Computed values

tetragonal Nb5S2 in I4/mmm | r²SCAN+rVV10 | bulk modulus: 111 GPa
cubic Co2U in Fd-3m | GGA-PBEsol | bulk modulus: 222 GPa; vs lab value: bulk modulus 157.5 GPa
orthorhombic ordered BaTe0.5Se1.5 in Immm | r²SCAN+rVV10 | bulk modulus: 40 GPa
Y2AuS in Cmcm | r²SCAN | bulk modulus: 93 GPa
tetragonal ordered Mg0.5Hg0.5SiAs2 in I-42m | r²SCAN+rVV10 | bulk modulus: 69 GPa
Mn2VSbO6 in P1 | r²SCAN+U | bulk modulus: 161 GPa
tetragonal O6Sb2Zn in P4_2/mnm | r²SCAN+rVV10 | bulk modulus: 202 GPa
triclinic N16SiTi7Zn8 in P1 | GGA-PBEsol | bulk modulus: 174 GPa
orthorhombic Si4W3Y2 in Pnma | r²SCAN | bulk modulus: 173 GPa
HoPd3S4 in Pm-3n | r²SCAN | bulk modulus: 118 GPa
orthorhombic O2Zr in Pbcn | r²SCAN | bulk modulus: 142 GPa; vs lab value: O2Zr (O2Zr type, 7-coordinated, P21/c): bulk modulus 210 GPa
monoclinic AsB15Se16 in Cm | r²SCAN+D4 | bulk modulus: 43 GPa
tetragonal AlPt6Sn in P4/mmm | r²SCAN | bulk modulus: 233 GPa
trigonal Fe8VZr3 in P3m1 | r²SCAN | bulk modulus: 139 GPa
LiSn3Se4 in I4/mmm | r²SCAN+rVV10 | bulk modulus: 56 GPa
Ag2Al5 in R-3m | r²SCAN | bulk modulus: 98 GPa